Simulation summary

formula; space group; system; theory; remark; static k value; lab value
GaAl3As4; P-43m; -; PBEsol; doubtful; 12.5; -
Ir4As4TeS3; R3; -; PBEsol; -; 21.5; -
hexagonal lanthana; -; under biaxial strain of +1% in the (11-20) plane; PBEsol; -; 27.4; unstrained La2O3 (P-3m1): static permittivity = 30 (approximate)
rock-salt barium sulfide; Fm-3m; under biaxial strain of +1.6% in the (111) plane; PBEsol; -; 15.1; unstrained BaS (Fm-3m): static permittivity = 11.3
MgIn2Se2S2; C2; -; PBEsol; doubtful; 9.7; -
GaAl3P4; Pmm2; +1.5% biaxial strain in the (100) plane, other dimensions held; GAM; -; 10.4; -
Y2ScAlO6; R-3; -1.6% uniaxial strain along [0001]; PBEsol; -; 26.4; -
Sr2HfPbO6; R3; -; PBEsol; -; 48.0; -